First-principles data

Mn2Co2Ir2AlSi (P-4m2)
functional: r2SCAN+SOC
μ$_{orb}$ of Al (spins ∥ [110]): 0.005 μB

trigonal Sr$_3$VSi$_2$O$_8$ (#164)
functional: r2SCAN+SOC
V orbital magnetic moment (spin quantization axis along [0.50 1 0.01]): -0.025 μB

cubic Rh$_2$CrIn (#225)
functional: r2SCAN+SOC
μ$_{orb}$ of Cr (spins ∥ [1 1 $\bar{1}$]): 0.022 μB
μ$_{orb}$ of Cr (spins ∥ [1 $\bar{1}$ 0]): 0.026 μB

tetragonal SrFe$_2$P$_4$ (#139)
functional: r2SCAN+SOC
Fe orbital magnetic moment (spin quantization axis along [0 0.02 1]): 0.019 μB
orbital magnetic moment of iron with spins along the a axis: 0.006 μB